tetragonal CuHg$_2$AlTe$_4$ (I$\bar{4}$, tetragonal) by HSE06 hybrid DFT → calculated energy band gap 0.96 eV
Ba3MgO4 (P63/mmc) by PET-OMat-S (machine-learned potential) (remark: doubtful: the cell and its end members may not have kept one structure) → enthalpy of mixing ΔH$_{mix}$ from the P63/mmc end members BaO and MgO 318.6 meV atom⁻¹
rhombohedral Zr$_2$WMo$_3$ (R$\bar{3}$m, rhombohedral) by HSE06 hybrid DFT → c$_{33}$ 330.0 GPa, c$_{44}$ 70.23 GPa, polycrystalline Poisson's ratio ν (Hill average) 0.344, longitudinal sound velocity v$_l$ (polycrystalline) 5.591 km/s, isotropic aggregate V$_S$ 2.729 km/s, θ$_D$ from the mean sound velocity 347.4 K
NaLiTe (F-43m) by SCAN0 → calculated lowest direct bandgap 4.258 eV
orthorhombic PdAg (Fddd, orthorhombic) by EAM (force field) → V/N 15.7 Å³ per atom
Fe2Co4AlGaC2 (I4/mmm) by r2SCAN meta-GGA → total magnetic moment per atom 0.79 μB per atom
rhombohedral Al$_5$As$_2$P$_3$ (R3m, rhombohedral) by r2SCAN meta-GGA → lattice constant a 3.930 Å, unit-cell parameter c 48.13 Å, crystallographic density D$_x$ 2.923 g cm⁻³, mean nearest-neighbour distance 2.392 Å
Rh3P2 (P-4m2) by PET-MAD-S 1.6 (machine-learned potential) → V/N 13.9 Å³ per atom
trigonal Pd$_2$CuAl$_3$ (P$\bar{3}$m1, trigonal) by DFT (PBEsol) (remark: without LO-TO splitting) → ω$_{max}$(Γ) 296 cm^-1
LaIr2B2N (Fmmm) by DFT (PBEsol) → V/N 12.6 Å³ per atom
orthorhombic Ga$_3$P$_2$As (Pmn2$_1$, orthorhombic) by HISS → calculated energy band gap 2.26 eV
Ag2CuTaTe4 (P-42m), P = 1.5 GPa by rev-vdW-DF2 → V/N 29.3 Å³ per atom